Simulation summary

HSE06 run on sapphire (Al2O3), C–Si complex (C_Al–Si_Al), charge -1, spin 1/2, about C1 symmetry, nucleus: Si with 3 O at 1.61 to 1.63 Å and 1 C at 1.79 Å, part of the defect, 1.79 Å from the atom with the most spin (remark: the isotropic part lacks core polarization) finished: principal ²⁹Si hyperfine value (smallest in size) = 1.72 MHz, principal ²⁹Si hyperfine value (middle in size) = 9.46 MHz, principal ²⁹Si hyperfine value (largest in size) = 11.7 MHz
rev-vdW-DF2//r²SCAN+rVV10 run on m-WO3(001), clean before modification, with 5.5 O nm⁻² converted to 2 Br each, 1.08 nm² surface cell (remark: a rebuilt layer, which a real surface needn't reach) finished: shift of the vacuum level from the unmodified surface (against the potential deep in the slab) = -0.18 eV
rev-vdW-DF2 run on bare MgO(100), ordered monolayer of the alcohol C18H38O (R-OH → RO* + H*, R = octadecyl, H* on a surface anion), 3.25 molecules per nm², 2 per cell (remark: this kind of calculation missed its lab check; such tilts were far too large; protons moved, so the layer isn't quite the equation's product) finished: mean tilt of the tails from the surface normal = 56 degrees
r²SCAN on HSE06 geometries run on α-quartz SiO2 in P3221, C on O's site next to interstitial Cu, charge +2, spin 1/2, about C1 symmetry (remark: may be spin-contaminated) finished: net spin on all the C atoms = 1.00 electrons, net spin on all the Cu atoms = -0.12 electrons, net spin on all the O atoms = 0.10 electrons, net spin on all the Si atoms = 0.02 electrons
r²SCAN+rVV10//rev-vdW-DF2 run on Si3H8* → SiH3SiH2* + SiH3* on TaSi2(10-12) with Si termination and a CH3O precoverage of 7.9 per nm², surface cell area 1.53 nm² (remark: the same calculation in rev-vdW-DF2 missed its lab check on clean surfaces' barriers; the surface itself rearranges; the layer rearranges into a lower form than its reference; an adsorbed state may be short-lived; it may split as it lands; the layer has a lower arrangement that the search missed; counts from the reactant's rearranged layer; the top may be too high, as its layer is in a higher form than the reactant's; the search may have missed a lower arrangement of the layer; may include a further rebuilding of the surface; getting through the layer probably has a higher barrier; only an estimate, as no saddle converged) finished: activation barrier from the adsorbed reactant = 1.43 eV
r²SCAN+rVV10 run on amorphous HfO2 with 6.7 F per nm², W atom (bonded to 6 F, and to O of the surface) of intact adsorbed WF6, coverage 0.84 per nm² (remark: one small patch, and a learned potential made the glass; the surface is metastable, as it has a lower form; a bond of the surface opens) finished: shortest bond length W-F = 1.83 Å, longest bond length W-F = 2.11 Å, bond length W-O (to the surface) = 1.80 Å, height above the adsorbate-free surface's top heavy atom = -0.9 Å
r²SCAN+rVV10 run on unsupported 6-cation-layer (100) slab cleaved from ferroelectric o-ZrO2 (Pca21), polar axis c, 1×2 cell, bare, doped with 1 N for O and 1 F for O per 51 Å² cell, dopants in the outermost cation layer (remark: not checked against measurements; the k-mesh can miss a band edge) finished: ionisation energy (face near the dopants) = 7.04 eV, ionisation energy (far face) = 7.44 eV, electron affinity (face near the dopants) = 3.32 eV, electron affinity (far face) = 3.73 eV, calculated band gap (counting any surface states) = 3.72 eV
harmonic transition-state theory on optB88-vdW//rev-vdW-DF2 run on bond scission in SiF2CH3* to give CH3* and SiF2* on NiSi(010) with a mixed Ni–Si termination (axis convention b < a < c) (remark: the same calculation in rev-vdW-DF2 missed its lab check on barriers) finished: log10 of the forward rate constant in s⁻¹ (200 °C) = 2.0, log10 of the forward rate constant in s⁻¹ (300 °C) = 3.8, log10 of the forward rate constant in s⁻¹ (400 °C) = 5.0, log10 of the backward rate constant in s⁻¹ (300 °C, per site at unit coverages) = 1.6
r2SCAN run on a-Ga2O3, Ga atom (neighbours O at 1.88, 1.94, 1.96 and 2.11 Å; H at 1.59 Å; nearest metal Ga at 2.88 Å; 1.59 Å from the defect) at an O vacancy holding one H (charge -1; as H on metal; the missing O was bonded to 3 Ga; nearest metals Ga at 1.5 Å, Ga at 1.7 Å, Ga at 2.0 Å, Ga at 3.1 Å and Ga at 3.3 Å) (remark: such values missed their lab check; a learned potential made the glass; metals trap two of the electrons) finished: quadrupole coupling C_Q of ⁷¹Ga = -21.3 MHz, field-gradient asymmetry η = 0.29
ωB97M-V//ωB97X-D3(BJ) run on homogeneous gas-phase protolytic reaction between IrHF5 and H2 producing IrH2F4 and HF (remark: this method missed its lab check on transition metals' reaction enthalpies; a species has a lower, rearranged form; strong spin-orbit coupling is left out) finished: reaction enthalpy at 298 K = -169.1 kJ/mol, Gibbs energy of reaction at 100 °C and 1 bar = -178.8 kJ/mol, Gibbs energy of reaction at 200 °C and 1 bar = -181.6 kJ/mol, Gibbs energy of reaction at 300 °C and 1 bar = -184.2 kJ/mol, Gibbs energy of reaction at 400 °C and 1 bar = -186.9 kJ/mol
DD-PBE0 on HSE06 geometries run on AlN, Be–Ge complex (Be_Al–Ge_Al), charge +1, spin 1/2, about C1 symmetry, nucleus: Ge with 4 N at 1.87 to 1.88 Å, part of the defect, 3.75 Å from the atom with the most spin (remark: the isotropic part lacks core polarization) finished: isotropic ⁷³Ge hyperfine coupling a = 0.50 MHz, axial ⁷³Ge hyperfine coupling b (A∥ = a + 2b) = -0.06 MHz
DD-r²SCAN run on rutile GeO2 in P42/mnm, Pt on Ge's site, net spin 1 μB at charge +1 and 0 μB at charge 0 (remark: such barriers missed their lab check, and real ones can be far lower) finished: Marcus capture barrier (hole capture at charge 0) = 0.01 eV
PBEsol ΔSCF on HSE06 geometries run on amorphous HfO2 on amorphous In3GaZn2O8, O atom (bonded to 2 Zn at 1.99 to 2.04 Å, 1 Hf at 2.12 Å and 1 In at 2.22 Å; 2.8 Å from the defect's centre; 1.1 Å into the amorphous In3GaZn2O8 from the interface) at an O vacancy with added NH (charge 0; 0.1 Å into the amorphous In3GaZn2O8 from the interface) in a stack (remark: atoms' shifts narrowly missed their lab check; one small model of the interface; a lower structure may be missing) finished: core-level O 1s binding-energy shift (relative to the mean line inside the amorphous In3GaZn2O8 without the defect) = -0.41 eV, initial-state part of the O 1s shift (relative to the mean line inside the amorphous In3GaZn2O8 without the defect) = -0.37 eV, final-state (screening) part of the O 1s shift (relative to the mean line inside the amorphous In3GaZn2O8 without the defect) = -0.04 eV
PBEsol on HSE06 geometries run on GaN, Mn–P complex (Mn_Ga–P_N), charge 0, spin 2, about C3v symmetry, nucleus: Ga with 3 N at 1.93 to 1.94 Å and 1 P at 2.24 Å, 3.74 Å from the atom with the most spin, mean of 3 alike finished: quadrupole coupling eQVzz/h of ⁶⁹Ga = -6.24 MHz, net spin on the atom (in its Voronoi cell) = 0.013 electrons
r2SCAN run on 4H-SiC in P6_3mc, Cl–vacancy complex (Cl_C–V_C), 4H stacking, Q = +3 e, at C positions with 4-fold (1.89 Å) and 4-fold (1.88–1.90 Å) Si coordination (remark: such values missed their lab check; the frozen core may make Si's shifts 10 to 20% too large) finished: initial-state Si 2p binding-energy shift from the perfect crystal (one atom 1.4 Å from the defect's centre) = 1.38 eV, initial-state Si 2p binding-energy shift from the perfect crystal (mean over 2 atoms 2.4 Å from the defect's centre, the lower in value of 2 sorts there) = 1.61 eV, initial-state Si 2p binding-energy shift from the perfect crystal (one atom 2.4 Å from the defect's centre, the higher in value of 2 sorts there) = 2.08 eV, initial-state Si 2p binding-energy shift from the perfect crystal (one atom 3.4 Å from the defect's centre, the lower in value of 2 sorts there) = 0.67 eV, initial-state Si 2p binding-energy shift from the perfect crystal (mean over 2 atoms 3.4 Å from the defect's centre, the higher in value of 2 sorts there) = 1.90 eV
r²SCAN-D4/SMD//B3LYP-D4 with no outer waters run on aqueous conversion of [Mg(C2H4NO2)(OH)(H2O)3] (octahedral, singlet, ligand bound by 1 amine N and 1 carboxyl O) to [Mg(C2H4NO2)(OH)(H2O)2] (trigonal bipyramidal, singlet, ligand bound by 1 amine N and 1 carboxyl O), balanced by liquid water; ligand, in any protonation state: glycinate (remark: not checked against measurements) finished: standard Gibbs energy change at 25 °C = 1.6 kJ/mol
LDA run on bilayer of BiTeBr (Te-Bi-Br from the bottom) sliding from AbC AbC to AbC BcA stacking, atomic planes listed from the bottom, A/B/C for anions and a/b/c for cations (remark: not checked against measurements) finished: peak interlayer shear stress (out of AbC AbC stacking) = 385 MPa
DD-PBE0 + transition-state theory with r²SCAN prefactors run on one H trapped in an O vacancy in amorphous SnO2, mean of the values at the individual sites (remark: a learned potential made the glass; not checked against measurements; in r2SCAN it would probably ionise first at some sites) finished: log10 of the lowest-barrier hop's rate per second (charge +1, H moves among the metals, at 100 °C) = -7.8, log10 of the lowest-barrier hop's rate per second (charge +1, H moves among the metals, at 250 °C) = -1.8, log10 of the lowest-barrier hop's rate per second (charge +1, H moves among the metals, at 400 °C) = 1.6
r²SCAN-D4/SMD//B3LYP-D4 run on aqueous GeH2(OH)-SeGeH3 + HBr reaction (Ge–Se cleavage, GeSe cluster model), 3 additional explicit water molecules, 1 M preassociated etchant, direct pathway without adduct formation (remark: this method missed its lab check) finished: Gibbs energy of the reactant complex relative to the separated reactants (25 °C) = 9.5 kJ/mol, Gibbs energy of the product complex relative to the separated reactants (25 °C) = 48.0 kJ/mol
r2SCAN run on a-InGaZnO4, O atom (bonded to 2 In and 2 Ga; 2.76 Å from the defect) at an O vacancy holding one H (charge -1; as H on metal; the missing O was bonded to 3 In and 1 Zn; nearest metals In at 2.1 Å, In at 2.1 Å, In at 2.4 Å, Zn at 2.4 Å and Zn at 3.0 Å) (remark: not checked against measurements; a learned potential made the glass; it may ionize in a larger cell; metals trap two of the electrons, and in HSE06 such forms are almost never as stable as charge +1; without the cell's charged background, about 0.2 eV higher per unit of positive charge; with the core hole its sign may differ) finished: initial-state O 1s binding-energy shift (relative to its element's mean in the defect-free film) = 0.00 eV, initial-state O 1s binding-energy shift (relative to the same atom without the defect) = 0.02 eV
PBEsol on r²SCAN geometries run on IrO2 in P4_2/mnm, Mg_i diffusion (remark: not checked against measurements; a structure wasn't relaxed in its final electronic state) finished: solution energy at the highest saddle (against bulk Mg) = -0.13 eV
RPBE run on Al/Ir(111) (single adatom, 1.5% biaxial tensile strain) (remark: not checked against measurements) finished: hopping diffusion barrier in the easiest direction = 0.269 eV
rev-vdW-DF2 run on Si(100)-(2×1), with one NH2 and one H on each dimer, and every NH2 on the same side of the row, band of the Hf-N stretch of NH bonded to Hf and Si (one mode per cell) at the reacting site after the step N-H* + Hf(NEtMe)4 → N-Hf(NEtMe)3* + HNEtMe, 1.2 nm² cell (remark: the product may have lower forms) finished: harmonic wavenumber = 453 cm-1
ωB97X-D3(BJ) run on gaseous Co(C2Me2)(CO)2(NO)⁺, doublet, cation of: (2-butyne)dicarbonyl(nitrosyl)cobalt finished: Hirshfeld charge on the Co atom = 0.17 e, Hirshfeld charge on the 2-butyne ligand = 0.33 e, least positive Hirshfeld charge on one carbonyl ligand = 0.17 e, most positive Hirshfeld charge on one carbonyl ligand = 0.19 e, Hirshfeld charge on the nitrosyl ligand = 0.14 e, Hirshfeld spin population on the Co atom = 1.75